Simulation summary

Crystal  Space group  System  Method  Remark  Result
NbMo  Cmmm  (010) surface, 11.5 Å film  WC  doubtful  N(E) within ~0.2 eV of EF 0.859 states/eV per atom
rhombohedral NaNbO3  #161  (11-20) surface plane, film thickness 8.2 Å  LDA  doubtful: it includes the strain energy of another functional's geometry  γ_surf 1.31 J/m²